Calculated properties

According to r2SCAN+rVV10, one H2O molecule in amorphous Nb2O5 (at one cell's bottleneck, in a ring of 5 Nb and 5 O atoms, centred 1.65 Å from the nearest atom of the undisturbed glass, closest contact H to O 2.17 Å, at the transition state) (remark: a learned potential made the glass; bonds of the glass change; for the intact gas, which may also react with the glass; one of the path's saddles is unconfirmed, so the barrier may be too low; a lower path may be missing) has a 7th highest harmonic frequency of the guest (host atoms fixed) of 380 cm⁻¹ and a 8th highest harmonic frequency of the guest (host atoms fixed) of 340 cm⁻¹.
According to r2SCAN+rVV10, one H2O molecule in glassy GeS2 (at one cell's bottleneck, centred 2.58 Å from the nearest atom of the undisturbed glass, closest contact H to S 2.44 Å, at the transition state) (remark: a learned potential made the glass; what the saddle joins is unconfirmed; the barrier is only a lower bound for its path; one of the path's saddles is unconfirmed, so the barrier may be too low; a lower path may be missing) has an ω_harm of the guest (highest mode, fixed host) of 3760 cm⁻¹, a 2nd highest harmonic frequency of the guest (host atoms fixed) of 3650 cm⁻¹, a 3rd highest harmonic normal-mode frequency of the gas species with the glass network fixed of 1580 cm⁻¹, a 4th highest harmonic frequency of the guest (host atoms fixed) of 410 cm⁻¹, a 5th highest harmonic frequency of the guest (host atoms fixed) of 350 cm⁻¹ and a 6th highest harmonic frequency of the guest (host atoms fixed) of 220 cm⁻¹.
According to r2SCAN+rVV10, one Ar atom in amorphous Y2O3 (at one cell's lowest site, centred 1.84 Å from the nearest atom of the undisturbed glass, closest contact Ar to O 2.61 Å, at rest) (remark: a learned potential made the glass; bonds of the glass change) has an ω_harm of the guest (highest mode, fixed host) of 240 cm⁻¹, a 2nd highest harmonic frequency of the guest (host atoms fixed) of 150 cm⁻¹ and a 3rd highest harmonic normal-mode frequency of the gas species with the glass network fixed of 110 cm⁻¹.
According to r2SCAN+rVV10, one H2O molecule in amorphous LaAlO3 (at one cell's bottleneck, centred 1.14 Å from the nearest atom of the undisturbed glass, closest contact H to O 1.40 Å, at the transition state) (remark: a learned potential made the glass; bonds of the glass change; for the intact gas, which may also react with the glass; the gas reacts beyond the saddle; one of the path's saddles is unconfirmed, so the barrier may be too low; a lower path may be missing) has an ω_harm of the guest (highest mode, fixed host) of 2940 cm⁻¹, a 2nd highest harmonic frequency of the guest (host atoms fixed) of 2380 cm⁻¹, a 3rd highest harmonic normal-mode frequency of the gas species with the glass network fixed of 1700 cm⁻¹, a 4th highest harmonic frequency of the guest (host atoms fixed) of 1120 cm⁻¹, a 5th highest harmonic frequency of the guest (host atoms fixed) of 1050 cm⁻¹ and a 6th highest harmonic frequency of the guest (host atoms fixed) of 860 cm⁻¹.
At the r2SCAN+rVV10 level, one Ar atom in amorphous Si44O66 (SiOₓ, x = 1.5) (at one cell's bottleneck, in a ring of 7 Si and 5 O atoms, centred 1.96 Å from the nearest atom of the undisturbed glass, closest contact Ar to O 2.54 Å, at the transition state) (remark: the glass is a bond-switching model) shows an ω_harm of the guest (highest mode, fixed host) of 280 cm⁻¹ and a 2nd highest harmonic frequency of the guest (host atoms fixed) of 170 cm⁻¹.
At the r2SCAN+rVV10 level, one H2 molecule in glassy Zr2Al2O7 (at one cell's bottleneck, in a ring of 3 Al, 1 Zr and 4 O atoms, centred 1.64 Å from the nearest atom of the undisturbed glass, closest contact H to O 1.76 Å, at the transition state) (remark: a learned potential made the glass; for the intact gas, which may also react with the glass; a lower path may be missing) shows an ω_harm of the guest (highest mode, fixed host) of 4000 cm⁻¹, a 2nd highest harmonic frequency of the guest (host atoms fixed) of 1400 cm⁻¹, a 3rd highest harmonic normal-mode frequency of the gas species with the glass network fixed of 1130 cm⁻¹, a 4th highest harmonic frequency of the guest (host atoms fixed) of 750 cm⁻¹ and a 5th highest harmonic frequency of the guest (host atoms fixed) of 650 cm⁻¹.
At the r2SCAN+rVV10 level, one N2 molecule in glassy Al3O3N (at one cell's lowest site, centred 2.53 Å from the nearest atom of the undisturbed glass, closest contact N to O 2.59 Å, at rest) (remark: a learned potential made the glass; bonds of the glass change; for the intact gas, which may also react with the glass) shows an ω_harm of the guest (highest mode, fixed host) of 2460 cm⁻¹, a 2nd highest harmonic frequency of the guest (host atoms fixed) of 280 cm⁻¹, a 3rd highest harmonic normal-mode frequency of the gas species with the glass network fixed of 260 cm⁻¹, a 4th highest harmonic frequency of the guest (host atoms fixed) of 220 cm⁻¹, a 5th highest harmonic frequency of the guest (host atoms fixed) of 180 cm⁻¹ and a 6th highest harmonic frequency of the guest (host atoms fixed) of 100 cm⁻¹.